TaWMo₂P₄ [Pmm2, orthorhombic] (-1.6% biaxial strain in the (001) plane) was studied in r²SCAN, where its longest Mo–X distance (X = first-shell neighbor) equals 2.470 Å and its perpendicular strain ε_⊥ along the (001) normal equals 1.336 %.

ZrMoO₄ [P2₁, monoclinic] (+1.5% uniaxial strain along [001]) was studied in GGA-PBEsol, where its longest Mo–X distance (X = first-shell neighbor) equals 2.162 Å and its mean strain normal to the load axis equals -0.499 %.

Within PBE+D3(BJ), Mo₃ReS₈ [Imm2, orthorhombic] (-2.4% uniaxial strain along [100]) is found to have a longest Mo–X distance (X = first-shell neighbor) of 2.448 Å and a mean strain normal to the load axis of 0.521 %.

Within PBE+D3(BJ), SnMoS4 [P21/m] (-1.5% biaxial strain in the (001) plane) is found to have a longest Mo–X distance (X = first-shell neighbor) of 2.885 Å and a perpendicular strain ε_⊥ along the (001) normal of 1.177 %.

WMoO₆ [Pmm2, orthorhombic] (+1% biaxial strain in the (010) plane) was studied in GGA-PBE, where its longest Mo–X distance (X = first-shell neighbor) equals 1.930 Å and its perpendicular strain ε_⊥ along the (010) normal equals -0.352 %.

Within GGA-PBEsol, NbMoAs₂ [Pmm2, orthorhombic] is found to have a longest Mo–X distance (X = first-shell neighbor) of 2.558 Å.

Mo₄SSe₇ [Pm, monoclinic] (-2% uniaxial strain along [100]) was studied in r²SCAN+D3(BJ), where its longest Mo–X distance (X = first-shell neighbor) equals 2.530 Å and its mean strain normal to the load axis equals 0.412 %.

WMo3N2 [Cm] (-3% biaxial strain in the (001) plane) was studied in r²SCAN, where its longest Mo–X distance (X = first-shell neighbor) equals 2.184 Å and its perpendicular strain ε_⊥ along the (001) normal equals 4.405 %.

Within GGA-PBE, WMo [Cmmm, orthorhombic] (+0.8% uniaxial strain along [001]) is found to have a longest Mo–X distance (X = first-shell neighbor) of 2.759 Å and a mean strain normal to the load axis of -0.245 %.

WMoTe₄ [Pmma, orthorhombic] was studied in rVV10, where its longest Mo–X distance (X = first-shell neighbor) equals 2.768 Å.

Mo2RhPt [Pmm2] (+0.8% biaxial strain in the (100) plane) was studied in GGA-PBEsol, where its longest Mo–X distance (X = first-shell neighbor) equals 2.795 Å and its perpendicular strain ε_⊥ along the (100) normal equals -0.872 %.

TaMo₂ [Fmmm, orthorhombic] (+0.75% biaxial strain in the (001) plane) was studied in GGA-PBE, where its longest Mo–X distance (X = first-shell neighbor) equals 3.239 Å and its perpendicular strain ε_⊥ along the (001) normal equals -0.702 %.

WMo3S3Te5 [Pm] (+1.6% biaxial strain in the (001) plane) was studied in rev-vdW-DF2, where its longest Mo–X distance (X = first-shell neighbor) equals 2.756 Å and its perpendicular strain ε_⊥ along the (001) normal equals -0.835 %.

Within r²SCAN, Ti₃MoSi₃Ge [Pmm2, orthorhombic] (+0.8% biaxial strain in the (100) plane) is found to have a longest Mo–X distance (X = first-shell neighbor) of 2.939 Å and a perpendicular strain ε_⊥ along the (100) normal of -0.722 %.

Within r²SCAN+D3(BJ), WMoS₄ [Cm, monoclinic] (-1.2% biaxial strain in the (100) plane) is found to have a longest Mo–X distance (X = first-shell neighbor) of 2.400 Å and a perpendicular strain ε_⊥ along the (100) normal of 0.638 %.

Within PBE+D3(BJ), WMoS₃Te [Imm2, orthorhombic] (-1.5% biaxial strain in the (010) plane) is found to have a longest Mo–X distance (X = first-shell neighbor) of 2.408 Å and a perpendicular strain ε_⊥ along the (010) normal of 0.594 %.